Calculated properties

2H-Si was studied in PET-OMAD-S (machine-learned potential), where its bulk modulus B0 equals 85 GPa. Experiment gives Si (diamond, Fd-3m) a bulk modulus of 98.8 GPa.
S6SnTa3 (P6_3/mcm) was studied in GGA-PBEsol, where its E_form equals -1.10 eV/atom.
Within PET-OMat-S (machine-learned potential), Cl4Na2Ni (I4_1/amd) (+3% biaxial strain in the (001) plane) is found to have a strain energy of 3.589 meV atom⁻¹ and a mean in-plane stress (negative in compression) of 0.941 GPa.
Within rev-vdW-DF2, FeS4Ta (P-6m2) (+3% biaxial strain in the (0001) plane) is found to have a magnetization M of 0.25 μB per atom.
Within MACE-MPA-0 (machine-learned potential), Ga2Y (P6/mmm) (-3% uniaxial strain along [0001]) (remark: without LO-TO splitting) is found to have a highest optical phonon frequency at Γ of 250 1/cm.
Within r²SCAN, HfMo2NbW2 (Imm2) is found to have a N(E) within ~0.2 eV of EF of 0.495 states/eV per atom.
A two-dimensional structure of GeSe (-1% biaxial strain in its plane) was studied in GGA-PBE, where its EA equals 3.40 eV.
GeSi9 (I-4m2) (+1.6% uniaxial strain along [100]) was studied in GFN1-xTB (tight binding), where its average volume per atom equals 22.4 Å3/atom.
AuNi5Zn6 (Pmmm) (+1% uniaxial strain along [100], other dimensions held) was studied in GGA-PBEsol, where its N(E) within ~0.4 eV of EF equals 0.351 states/eV per atom, its strain energy equals 0.742 meV atom⁻¹ and its stress along the uniaxial loading direction (positive for tension) equals 2.078 GPa.
Co6Fe5Ti (P2/m) (+0.75% shear strain between [001] and [010]) was studied in LDA, where its magnetization M equals 1.75 μB per atom.
Within GGA-PBEsol, BiInS2Te (Imm2) (remark: doubtful) is found to have an electron effective mass m* of 0.90 m0.
Within PET-OMat-S (machine-learned potential), tetragonal O3RuSr (I4/mcm) (+3% uniaxial strain along [110], other dimensions held) is found to have a strain energy of 8.472 meV atom⁻¹ and a stress along the uniaxial loading direction (positive for tension) of 6.863 GPa.